Computed values

At the DFT-r2SCAN level, the (010) face of VAlSiO5 (space group Pnma) shows an E_surf of 0.86 J/m².

According to DFT-r2SCAN, Ni5Co4Ge (space group Cmmm) (remark: the magnetic order is undecided) has a site magnetic moment (max.) of 2.02 μB, a saturation magnetization of 1.04 T, a Fermi-level spin polarization magnitude of 64 % and an energy by which FM order is favored over the best competing order of 0.2 meV per magnetic atom.

Measurements on Cd (hcp, P63/mmc) find a density of 8650 kg/m³ (293 K) and a cohesive energy of 112 kJ/mol (atomisation energy). According to r2SCAN+rVV10, Cd (space group R-3m) has a density of 8.69 g cm⁻³, an E_coh per atom of 1.31 eV atom⁻¹ and a density of states at the Fermi level of 0.322 per eV per atom.

According to DFT-r2SCAN, CuSnSi3As3 (space group Cm) has an average volume per atom of 22.4 A^3/atom.

According to r2SCAN, against HSE06's band edges, H_i in BeSiAs2 (space group Pmc2_1) has a depth of the donor charge transition level from the CBM of 0.62 eV, an acceptor CTL w.r.t. VBM of 0.61 eV, an ionization energy of the deepest defect level, measured from the nearer band edge of 0.61 eV and a H⁺ interstitial formation energy at the valence band edge of 1.51 eV.

According to optB86b-vdW, Pa2ThTe9 (space group Pbcn) has a density of 7.56 g cm⁻³, an energy relative to competing phases of 16 meV atom⁻¹ and a density of states at the Fermi level of 0.25 per eV per atom.

According to DFT-HSE06, ReLiO4 (space group Cmcm) has a calculated band gap of 5.69 eV.

According to DFT-r2SCAN, ScZrCo2Si2 (space group Pmn21) has a site magnetic moment (max.) of 0.98 μB, a saturation magnetization of 0.00 T, a Fermi-level spin polarization magnitude of 0.00 % and an energy by which FM order is favored over the best competing order of -35 meV per magnetic atom.

At the DFT-r2SCAN level, CuHf2Ge2PS (space group P4/nmm) shows a net magnetic moment μ of 0.00 μB/atom.

In experiments on NbN (phase not stated), the formation enthalpy is -236.4 kJ/mol (298.15 K). At the DFT-r2SCAN level, NbN (space group I41md) shows a ΔEf of -1.30 eV atom⁻¹.

At the the study of doping limits (r2SCAN+rVV10, against HSE06's band edges) level, Sc2SrTe4 (space group Pnma) shows a depth of the n-type pinning level below the bottom of the conduction band of -0.24 eV and a p-type dopability limit above the valence band edge of -0.70 eV.

According to r2SCAN+U, V3Sc2Na3O12 garnet has a modulus of rigidity of 43 GPa and a Young's modulus E of 110 GPa.

At the DFT-r2SCAN level, Ga2Co3Mn3 (space group Pmmm) shows a mean energy for a set of vacant lattice sites of 1.28 eV.

According to HSE06+D3, KMgAs (space group P4/nmm) has a net magnetic moment μ of 0.00 μB/atom.

According to DFT-HSE06, Ag4Be8Si3O16 (space group P-3m1) has an average volume per atom of 8.8 A^3/atom.

According to DFT-r2SCAN, CaTe2O7 (space group Imma) has an average volume per atom of 13.9 A^3/atom.